monoclinic LaTaO₄, Ba_{La} defect, 1 out of 4
functional: r²SCAN+rVV10
total spin magnetic moment of the cell: 1 Bohr magnetons
largest atomic spin magnetic moment: 0.600 Bohr magnetons

rock-salt SnTe in Fm-3m, Ir substituting for Sn, 1 in 16
functional: optPBE-vdW
remark: doubtful
total spin magnetic moment of the cell: 1.002 Bohr magnetons
largest atomic spin magnetic moment: 0.285 Bohr magnetons

CsK4CuO2Se in P4/mmm, Zn substituting for Cu, 1 in 4
functional: DFT-HSE06
remark: doubtful
total spin magnetic moment of the cell: 1 Bohr magnetons

CdAl₄Sb₄S in R3m, No. 160, Se_{Sb} defect (site 3 of 4), 1 out of 16
functional: MGGAC
remark: doubtful: the moment doesn't fit the electron count, so bands are partly filled on this k-mesh
total spin magnetic moment of the cell: 0.668 Bohr magnetons
largest atomic spin magnetic moment: 0.026 Bohr magnetons

Zr2Ti2CrN5 in R3m, neutral Ti-on-Zr antisite (site 2 of 2), 40-atom cell
functional: DFT-HSE06
total spin magnetic moment of the cell: 7.622 Bohr magnetons
largest atomic spin magnetic moment: 2.539 Bohr magnetons

barium strontium niobium oxide Ba₃SrNb₂O₉ in P3̄m1, No. 164, Pt_{Nb} defect, 1 out of 4
functional: DFT-PBEsol
total spin magnetic moment of the cell: 1 Bohr magnetons
largest atomic spin magnetic moment: 0.394 Bohr magnetons

scheelite-type YVO4 in I41/a, Ti substituting for V, 1 in 4
functional: PBEsol+U
total spin magnetic moment of the cell: 1 Bohr magnetons
largest atomic spin magnetic moment: 0.173 Bohr magnetons

ordered Mg₀.₅Cd₀.₅Se in P4̄m2, No. 115, Bi_{Se} defect, 1 out of 16
functional: BLYP
total spin magnetic moment of the cell: 0.996 Bohr magnetons
largest atomic spin magnetic moment: 0.265 Bohr magnetons

ordered Sn₁.₅Si₁.₅N₄ in C2, No. 5, V_{Sn}⁰ defect (site 2 of 2), simulation box of 28 atoms
functional: DFT-r2SCAN
total spin magnetic moment of the cell: 4 Bohr magnetons
largest atomic spin magnetic moment: 0.579 Bohr magnetons

lanthanum gold sulfide LaAuS₂ in Pbcm, No. 57, P_{S} defect (5-fold site), 1 out of 16
functional: TM
total spin magnetic moment of the cell: 0.997 Bohr magnetons
largest atomic spin magnetic moment: 0.152 Bohr magnetons

calcium manganese chloride CaMnCl₆, V_{Cl}⁰ defect in a sheet, simulation box of 32 atoms
functional: DFT-PBEsol
total spin magnetic moment of the cell: 13 Bohr magnetons
largest atomic spin magnetic moment: 3.494 Bohr magnetons

CdIn₄As₄Se in R3m, No. 160, Ge_{As} defect (site 1 of 4), 1 out of 16
functional: DFT-HSE06
remark: doubtful
total spin magnetic moment of the cell: 0.000 Bohr magnetons
largest atomic spin magnetic moment: 0.000 Bohr magnetons

americium chloride AmCl₃ in P6₃/m, No. 176, Oᵢ⁰ defect, simulation box of 24 atoms
functional: DFT-HSE06
total spin magnetic moment of the cell: 34 Bohr magnetons
largest atomic spin magnetic moment: 5.780 Bohr magnetons

Cd2SnO4 in Pbam, Cr substituting for Sn, 1 in 4
functional: r²SCAN+rVV10
total spin magnetic moment of the cell: 2 Bohr magnetons
largest atomic spin magnetic moment: 1.834 Bohr magnetons

4H-Ge in P63/mmc, Re substituting for Ge (site 2 of 2), 1 in 32
functional: DFT-r2SCAN
remark: doubtful: the moment doesn't fit the electron count, so bands are partly filled on this k-mesh
total spin magnetic moment of the cell: 0.863 Bohr magnetons
largest atomic spin magnetic moment: 0.649 Bohr magnetons

Mo2SSe2Te in R3m, neutral Mo-on-Te antisite, 24-atom cell
functional: rVV10
total spin magnetic moment of the cell: 2 Bohr magnetons
largest atomic spin magnetic moment: 1.290 Bohr magnetons

RbScHgF6 in P312, O substituting for F, 2.78% O
functional: DFT-PBEsol
total spin magnetic moment of the cell: 1 Bohr magnetons
largest atomic spin magnetic moment: 0.735 Bohr magnetons

chalcopyrite ZnSnAs₂, Mn_{Sn} defect, 1 out of 10
functional: B3LYP
total spin magnetic moment of the cell: 3 Bohr magnetons
largest atomic spin magnetic moment: 3.651 Bohr magnetons

rubidium magnesium manganese fluoride Rb₂MgMnF₆ in P4/mmm, No. 123, Mnᵢ⁰ defect, simulation box of 30 atoms
functional: DFT-PBEsol
remark: not the ground state
total spin magnetic moment of the cell: 18 Bohr magnetons
largest atomic spin magnetic moment: 4.306 Bohr magnetons

ordered Ga₀.₂₅Al₀.₇₅As₀.₅Sb₀.₅ in P4̄m2, No. 115, V_{Sb}⁰ defect, simulation box of 32 atoms
functional: DFT-r2SCAN
remark: doubtful
total spin magnetic moment of the cell: 0.481 Bohr magnetons
largest atomic spin magnetic moment: 0.064 Bohr magnetons

SrGeBr₄ in C2, No. 5, Ga_{Ge} defect, 1 out of 6
functional: DFT-PBEsol
total spin magnetic moment of the cell: 1 Bohr magnetons
largest atomic spin magnetic moment: 0.541 Bohr magnetons

yttrium scandium indium nitride YSc₂In₃N₆ in P4/mmm, No. 123, V_{In}⁰ defect (site 1 of 2), simulation box of 48 atoms
functional: DFT-r2SCAN
remark: doubtful: the moment doesn't fit the electron count, so bands are partly filled on this k-mesh
total spin magnetic moment of the cell: 0.871 Bohr magnetons
largest atomic spin magnetic moment: 0.115 Bohr magnetons

LuSeO₃Cl in Pnma, No. 62, N_{O} defect (2-fold site), 1 out of 12
functional: DFT-PBEsol
total spin magnetic moment of the cell: 1 Bohr magnetons
largest atomic spin magnetic moment: 0.464 Bohr magnetons

Li5PS4Cl2 in Amm2, Bi substituting for S (4-fold site), 6.25% Bi
functional: DFT-r2SCAN
remark: doubtful
total spin magnetic moment of the cell: 1 Bohr magnetons

Th₂N₂S in P3̄m1, No. 164, As_{S} defect, 1 out of 6
functional: DFT-r2SCAN
remark: doubtful: the moment doesn't fit the electron count, so bands are partly filled on this k-mesh
total spin magnetic moment of the cell: 0.838 Bohr magnetons
largest atomic spin magnetic moment: 0.261 Bohr magnetons

15R-ZnS, Sb_{Zn} defect (site 2 of 5), 5% Sb substitution
functional: DFT-PBEsol
total spin magnetic moment of the cell: 1 Bohr magnetons
largest atomic spin magnetic moment: 0.267 Bohr magnetons

Co₃B₂O₆ in Pnnm, No. 58, Cu_{Co} defect (site 1 of 2), 1 out of 12
functional: DFT-PBEsol
remark: not the ground state
total spin magnetic moment of the cell: 34 Bohr magnetons
largest atomic spin magnetic moment: 2.593 Bohr magnetons

BPSe₄ in I4̄, No. 82, V_{P}⁰ defect, simulation box of 30 atoms
functional: DFT (LDA)
remark: doubtful: the moment doesn't fit the electron count, so bands are partly filled on this k-mesh
total spin magnetic moment of the cell: 0.859 Bohr magnetons
largest atomic spin magnetic moment: 0.133 Bohr magnetons

ordered ZrGe₁.₅Si₀.₅N₄ in R3m, No. 160, Sb_{Si} defect, 1 out of 4
functional: DFT-r2SCAN
total spin magnetic moment of the cell: 0.998 Bohr magnetons
largest atomic spin magnetic moment: 0.280 Bohr magnetons

cubic GaAs, Ru_{Ga} defect, 1 out of 16
functional: rev-vdW-DF2
remark: doubtful
total spin magnetic moment of the cell: 0.336 Bohr magnetons
largest atomic spin magnetic moment: 0.166 Bohr magnetons

wolframite NiWO₄, P_{Ni} defect, 1 out of 4
functional: r²SCAN+rVV10
remark: not the ground state
total spin magnetic moment of the cell: 5 Bohr magnetons
largest atomic spin magnetic moment: 1.669 Bohr magnetons

CrSn4Se8 in R-3m, neutral B interstitial, 26-atom cell
functional: DFT-HSE06
total spin magnetic moment of the cell: 6.62 Bohr magnetons
largest atomic spin magnetic moment: 3.339 Bohr magnetons